First-principles data

An O atom (bonded to 1 In and 2 Ga at 1.86 to 2.07 Å) in amorphous InGaZnO4 (cooled at 270 K/ps) (defect-free, quenched sample 8) was studied in HSE06 on r²SCAN geometries (remark: such values missed their lab check; a learned potential made the glass), where its quadrupole coupling C_Q of ¹⁷O equals 5.88 MHz.